Computed values

r2SCAN meta-GGA gives monoclinic Fe5MgAs6 (P2_1/m) a volume per atom of 15.4 Å^3/atom. r2SCAN meta-GGA gives SrNb (P-3m1) a volume per atom of 39.3 Å^3/atom. r2SCAN+U predicts that Fe2RuO5 (P-3c1) has an E_form of -1.47 eV atom⁻¹. r2SCAN meta-GGA gives Gd2S3-type yttrium oxide an electronic contribution to the dielectric constant from r2SCAN of 4.39. Experimentally, Y2O3 (Ia-3) has an electronic permittivity of 3.72 (square of refractive index). r2SCAN meta-GGA gives Ba3MgO4 (P4/nmm) a total magnetic moment per atom of 0.00 μB/atom. r2SCAN meta-GGA predicts that orthorhombic Ga2Ru3MnZr6O2 (Imm2) has a ρ_calc of 8.17 g/cm³, an energy relative to the most stable decomposition products of 63 meV/atom, a cohesive energy (E_coh) of 6.08 eV atom⁻¹ and a Fermi-level density of states of 0.61 per eV per atom. r2SCAN+U gives triclinic IrTiInO5 (P-1) an E_form of -2.00 eV atom⁻¹. r2SCAN meta-GGA gives a (100)-oriented surface of cubic AlIrHfMg (F-43m) a surface energy γ of 1.76 J m⁻². r2SCAN+rVV10 gives orthorhombic V2TaZrSe6 (Pmc2_1) a ρ_calc of 6.78 g/cm³, an energy relative to the most stable decomposition products of 45 meV/atom, a cohesive energy (E_coh) of 5.19 eV atom⁻¹ and a Fermi-level density of states of 0.27 per eV per atom. r2SCAN meta-GGA gives Rb3Y2(AsO4)3 (Ia-3d) an electronic contribution to the dielectric constant from r2SCAN of 3.05. r2SCAN+U predicts that ZnMn2O4 (I41/amd) has an E_form of -1.97 eV atom⁻¹. In experiments on it, the formation enthalpy is -1337 kJ/mol (hetaerolite, 298.15 K). r2SCAN+rVV10 gives chalcopyrite lithium thioindate an E_form of -1.12 eV atom⁻¹. r2SCAN+rVV10 gives orthorhombic MgCu2Y2S5 (Cmc2_1) a calculated electronic band gap of 1.77 eV. r2SCAN+rVV10 predicts that rock-salt CaTe (Fm-3m) has a ρ_calc of 4.35 g/cm³, an energy relative to the most stable decomposition products of -998 meV/atom and a cohesive energy (E_coh) of 4.29 eV atom⁻¹. In experiments on it, the density is 4.33 g/cm³ (B1) and the cohesive energy is 662 kJ/mol (heats of formation). r2SCAN+rVV10 predicts that AuGaZrO4 (C2/m) has a ρ_calc of 7.12 g/cm³, an energy relative to the most stable decomposition products of 129 meV/atom and a cohesive energy (E_coh) of 5.75 eV atom⁻¹. r2SCAN meta-GGA gives Li3BP2O8 (P-1) a bulk modulus of 71 GPa.